{"formula": "C1 Ca1 N1 Ni1(100) surface", "sg": "#129", "case": "5.1 Å thick", "xc": "r2SCAN+rVV10", "calculated band gap [eV]": 0.00}
{"formula": "Au1 Cr1 Pd3(001) surface", "sg": "#15", "case": "6.8 Å thick", "xc": "DFT-r2SCAN", "remark": "not the ground state", "net spin moment [μ_B/atom]": 0.79}
{"formula": "Al1 Ca4 Zn1(110) surface", "sg": "#123", "case": "10.4 Å thick", "xc": "DFT-PBEsol", "remark": "doubtful", "density of states N(E) averaged over approximately EF ± 0.2 eV [states/eV per atom]": 0.855}
{"formula": "Ti1 Zn6", "sg": "#166", "case": "neutral Ti-on-Zn antisite defect (Ti_Zn) (next to 3 Ti and 8 Zn), simulation box of 28 atoms", "xc": "MS0", "density of states N(E) averaged over approximately EF ± 0.4 eV [states/eV per atom]": 0.461}
{"formula": "Ta3Nb2CN4", "sg": "P3m1", "case": "neutral N-on-C antisite, 40-atom cell", "xc": "DFT-PBEsol", "density of states N(E) averaged over approximately EF ± 0.4 eV [states/eV per atom]": 0.274}
{"formula": "TlSe-type InGaTe2", "xc": "DFT-r2SCAN", "lattice parameter a [angstrom]": 8.546, "cell length c [angstrom]": 6.785}
{"formula": "Co1 Cu1 Ru1(10-10) surface", "sg": "#164", "case": "8.9 Å thick", "xc": "DFT-PBEsol", "density of states N(E) averaged over approximately EF ± 0.2 eV [states/eV per atom]": 1.226, "spin polarization near the Fermi level [%]": -2.67, "largest on-site spin moment [μ_B]": 1.743}
{"formula": "Al1 N2 Sc1", "sg": "#115", "xc": "DFT-HSE06", "B0 [GPa]": 175}